{"compound": "bare wurtzite ZnO(10-10)", "system": "F atom (in F5Mo; bonded to Mo, and to Zn of the surface; F-Mo 2.09 Å, F-surface Zn 1.94 Å) of reacted MoF6 (split into F5MoO (with O from the slab, on Zn) and F (on Zn)), coverage 0.75 per nm²", "method": "HSE06 ΔSCF on r²SCAN+rVV10 geometries", "remark": "not checked against measurements; other products may be lower", "F 1s binding energy minus that of F bonded to Mo in gaseous MoF6 [eV]": -3.51}
{"compound": "pristine (001) facet of m-HfO2", "system": "F atom (bonded to 2 Hf of the surface) of reacted BF3 (split into BF2 (on Hf and O) and F (on Hf)), at a coverage of 0.95/nm²", "method": "r²SCAN ΔSCF on r²SCAN+rVV10 geometries", "remark": "not checked against measurements; the surface is metastable, as it has a lower form; other products may be lower", "F 1s binding energy minus that of F bonded to B in gaseous BF3 [eV]": -4.31, "initial-state component of the F 1s binding energy shift with respect to F bound to B in gaseous BF3 [eV]": -1.38, "final-state relaxation contribution to the F 1s chemical shift from fluorine bonded to boron in the free BF3 molecule [eV]": -2.93}